With hybrid DFT (HSE06), we obtain for AuAg2 in C2/m (-0.75% biaxial strain in the (001) plane) a volume of 17.5 Å³/atom.
Calculations on ordered MgS₀.₅Te₀.₅ in P3m1, No. 156 with CAM-B3LYP yield a volume of 27.7 Å³/atom.
Calculations on WReS₄ in P-6m2, No. 187 with r2SCAN+D3(BJ) yield a volume of 17.9 Å³/atom.
With DFT (r2SCAN), we obtain for LuCuO2 in P63/mmc a volume of 14.6 Å³/atom.
Calculations on W2Mo2Se7S in P1 with HSE06+D3(BJ) yield a volume of 18.6 Å³/atom.
Calculations on ordered BeSiAs₀.₅P₁.₅ in C2, No. 5 with DFT (r2SCAN) yield a volume of 17.2 Å³/atom.
With DFT (r2SCAN), we obtain for CoAlO₃ in R-3, No. 148 a volume of 8.5 Å³/atom.
Calculations on full-Heusler TaFe2Al in Fm-3m (+1.6% biaxial strain in the (110) plane) with EAM (force field) yield a volume of 13.8 Å³/atom.